Calculated properties

Q: What does DFT (r2SCAN) give for YBO3 (Cmcm) (at 600 K)?
A: The cubic anharmonic force as a percentage of the harmonic force at classical thermal displacements is 16, the 4ph percentage of the scattering rate of heat-carrying modes is 7 and the percentage of κ_lat carried by phonon coherences is 15.

Task: estimate the r2SCAN+U result for BiNiO3 (P-1) (at 600 K).
Answer: cubic anharmonic force as a percentage of the harmonic force at classical thermal displacements 22, 4ph percentage of the scattering rate of heat-carrying modes 11 and percentage of κ_lat carried by phonon coherences 30

Q: What does r2SCAN+U give for MoF3 (R-3c) (at 300 K)?
A: The cubic anharmonic force as a percentage of the harmonic force at classical thermal displacements is 20, the 4ph percentage of the scattering rate of heat-carrying modes is 11 and the percentage of κ_lat carried by phonon coherences is 4.

Q: What does DFT (r2SCAN) give for Zn3Ga2Cr12S24 (I-4m2) (at 300 K)?
A: The cubic anharmonic force as a percentage of the harmonic force at classical thermal displacements is 16, the 4ph percentage of the scattering rate of heat-carrying modes is 3 and the percentage of κ_lat carried by phonon coherences is 2.

Task: estimate the r2SCAN+rVV10 result for ZrSnSe4 (Imm2) (at 600 K).
Answer: cubic anharmonic force as a percentage of the harmonic force at classical thermal displacements 26, 4ph percentage of the scattering rate of heat-carrying modes 18 and percentage of κ_lat carried by phonon coherences 9

Task: estimate the DFT (r2SCAN) result for SrPtO3 (Cmcm) (at 300 K).
Answer: cubic anharmonic force as a percentage of the harmonic force at classical thermal displacements 14, 4ph percentage of the scattering rate of heat-carrying modes 5 and percentage of κ_lat carried by phonon coherences 1

Q: What does r2SCAN+U give for spiroffite (Mn2Te3O8) (at 300 K)?
A: The cubic anharmonic force as a percentage of the harmonic force at classical thermal displacements is 16, the 4ph percentage of the scattering rate of heat-carrying modes is 12 and the percentage of κ_lat carried by phonon coherences is 21.

Task: estimate the DFT (r2SCAN) result for LiNd2OsO6 (P21/c) (at 300 K).
Answer: cubic anharmonic force as a percentage of the harmonic force at classical thermal displacements 16, 4ph percentage of the scattering rate of heat-carrying modes 7 and percentage of κ_lat carried by phonon coherences 9

Q: What does r2SCAN+U give for CsNi2F6 (Fd-3m) (at 300 K)?
A: The cubic anharmonic force as a percentage of the harmonic force at classical thermal displacements is 24, the 4ph percentage of the scattering rate of heat-carrying modes is 16 and the percentage of κ_lat carried by phonon coherences is 36.

Q: What does r2SCAN+rVV10 give for SbS2 (C2/m) (at 300 K)?
A: The cubic anharmonic force as a percentage of the harmonic force at classical thermal displacements is 17, the 4ph percentage of the scattering rate of heat-carrying modes is 24 and the percentage of κ_lat carried by phonon coherences is 17.

Q: What does DFT (r2SCAN) give for NaLiSe (Pnma) (at 300 K)?
A: The cubic anharmonic force as a percentage of the harmonic force at classical thermal displacements is 23, the 4ph percentage of the scattering rate of heat-carrying modes is 16 and the percentage of κ_lat carried by phonon coherences is 6.

Q: What does DFT (r2SCAN) give for Zn2SiSe4 (I-42m) (at 600 K)?
A: The cubic anharmonic force as a percentage of the harmonic force at classical thermal displacements is 24, the 4ph percentage of the scattering rate of heat-carrying modes is 17 and the percentage of κ_lat carried by phonon coherences is 3.

Q: What does DFT (r2SCAN) give for Y4N2SeS2 (C2/m) (at 600 K)?
A: The cubic anharmonic force as a percentage of the harmonic force at classical thermal displacements is 21, the 4ph percentage of the scattering rate of heat-carrying modes is 16 and the percentage of κ_lat carried by phonon coherences is 6.

Q: What does DFT (r2SCAN) give for BaGa2Ge2O8 (P21/c) (at 600 K)?
A: The cubic anharmonic force as a percentage of the harmonic force at classical thermal displacements is 23, the 4ph percentage of the scattering rate of heat-carrying modes is 26 and the percentage of κ_lat carried by phonon coherences is 37.

Q: What does r2SCAN+rVV10 give for Ba3Cu2Zn2As4 (P-3m1) (at 300 K)?
A: The cubic anharmonic force as a percentage of the harmonic force at classical thermal displacements is 23, the 4ph percentage of the scattering rate of heat-carrying modes is 6 and the percentage of κ_lat carried by phonon coherences is 4.

Q: What does DFT (r2SCAN) give for NaGaCr2O8 (C2/m) (at 300 K)?
A: The cubic anharmonic force as a percentage of the harmonic force at classical thermal displacements is 14, the 4ph percentage of the scattering rate of heat-carrying modes is 21 and the percentage of κ_lat carried by phonon coherences is 15.